compound & space group & system & theory & remark & result & experimental value \\
\hline
In$_{7}$PdSb$_{8}$ & No. 115 & two widely spaced dopants & r2SCAN & doubtful & pair interaction energy E$_{int}$ (negative values indicate attraction) 0.018 eV & - \\
ferroelectric LiO$_{3}$Ta & - & vanadium-for-Ta substitution, sublattice concentration 1/14 & HSE06 & - & calculated maximum gap around the Fermi energy 4.463 eV; calculated energy gap between occupied and unoccupied states 4.463 eV & undoped LiO3Ta (R3c): band gap 4.7 eV \\
Fe$_{2}$O$_{7}$P$_{2}$ & No. 12 & Ge-for-P substitution, sublattice concentration 1/6 & r2SCAN & - & ⟨d$_{NN}$⟩ (dopant site, 4-fold coordination) 1.743 Å & - \\
BaCuSe$_{3}$Y & No. 11 & - & HSE06 & - & calculated E$_{g}$ 1.54 eV & - \\
Co2Ag5Al & P4mm & - & BEEF-vdW & doubtful: it includes the strain energy of another functional's geometry & ΔH$_{f}$ 0.13 eV atom⁻¹ & - \\
(010) PbSSeSn surface & No. 11 & film 8.4 angstroms in thickness & HSE06 & - & mean nearest-neighbor separation 2.688 Å; height difference between the highest and lowest nuclei in the film 6.562 Å; shortest interatomic distance 2.606 Å & - \\
HfTi2SiC4 & P3m1 & (11-20) surface, 6.7 Å film & PET-MAD-S 1.6 (machine-learned potential) & - & surface energy per unit area 1.97 J m⁻² & - \\
FeCu2Al2In2 & F222 & - & PET-OMat-S (machine-learned potential) & - & average volume per atom 16.4 Å³ per atom & - \\
rock-salt CaO & - & Sr-for-Ca substitution, sublattice concentration 1/27 & HSE06 & - & substitutional energy 0.74 eV & - \\
(110) Al$_{5}$Co$_{2}$IrNi$_{2}$ surface & No. 99 & film 6.1 angstroms in thickness & HSE06 & - & net magnetization 0.23 μ_B/atom & - \\
Al$_{2}$OTi$_{6}$ & No. 225 & neutral Ti-site vacancy, relative to the pure elements, supercell of 36 atoms & MACE-MPA-0 (machine-learned potential) & - & E$_{form}$ 1.98 eV & - \\
Al$_{4}$CoRh$_{5}$ & - & (110)-oriented slab, thickness ≈ 8 Å, Cu substituted for the outermost Al & HSE06 & - & E$_{vac}$ − E$_{F}$ 4.71 eV & - \\
Al$_{3}$Ru$_{2}$ & No. 139 & Ti-for-Ru substitution, sublattice concentration 1/10 & revTPSS & doubtful: it includes the strain energy of another functional's geometry & substitutional energy 1.01 eV & - \\
Ca2Pt3CuGa4 & P-4m2 & Ag substituting for Cu, 1 in 4 & r2SCAN & - & lattice parameter a 4.261 Å; c-axis lattice parameter 10.30 Å; ⟨d$_{NN}$⟩ (dopant site, 4-fold coordination) 2.607 Å; relative change in mean atomic volume 0.750 % & - \\
(100) Ca$_{2}$Zn$_{3}$ surface & No. 71 & film 8.8 angstroms in thickness & BEEF-vdW & - & mean density of states in a window of roughly ±0.2 eV centred on E$_{F}$ 0.683 states/eV per atom & - \\
Bi$_{2}$CsF$_{7}$ & - & (100)-oriented slab, film thickness ~7 Å, plane indexed on the ordered lattice, Br replacing the outermost F atoms & HSE06 & - & calculated minimum direct band gap 4.487 eV & - \\
BiISr$_{2}$ & - & (11-20)-oriented slab, film thickness ~10 Å, plane indexed on the ordered lattice, As replacing the outermost Bi atoms & HSE06 & - & calculated E$_{g}$ 1.55 eV & - \\
(100) AgBiCl$_{6}$Rb$_{2}$ surface & No. 87 & film 3.7 angstroms in thickness & r2SCAN & - & surface energy per unit area 0.28 J m⁻² & - \\
Ge$_{3}$S$_{2}$SnTe$_{2}$ & No. 6 & N-for-S substitution (5-fold site), sublattice concentration 1/8 & r2SCAN & - & lattice parameter a 6.148 Å; cell parameter along the b axis 4.078 Å; c-axis lattice parameter 8.782 Å; ⟨d$_{NN}$⟩ (dopant site, 5-fold coordination) 2.545 Å; relative change in mean atomic volume -1.015 % & - \\
SrSn5Te6 & C2/m & - & r2SCAN+rVV10 & - & direction-averaged hole mass m$_{h}$ (harmonic mean) 0.102 m_e & - \\
Ge$_{4}$Ni$_{2}$SnY$_{4}$ & No. 2 & - & r2SCAN & - & lattice parameter a 4.244 Å; cell parameter along the b axis 7.060 Å; c-axis lattice parameter 8.017 Å & - \\
Ga$_{2}$In$_{6}$Se$_{5}$Te$_{3}$ & No. 156 & neutral In-site vacancy (site 4 of 6), relative to the pure elements, supercell of 48 atoms & PET-OMat-S+D3(BJ) (machine-learned potential) & - & E$_{form}$ 1.58 eV & - \\
Ba2Rh & P-3m1 & neutral Rh vacancy, 27-atom cell & r2SCAN & - & average nearest-neighbor outward relaxation at the defect site 0.141 Å; largest displacement magnitude among host-lattice atoms 0.146 Å & - \\
phenacite-type Ge$_{3}$N$_{4}$ & - & Be-for-Ge substitution, sublattice concentration 1/18 & HSE06 & - & substitutional energy 2.13 eV & - \\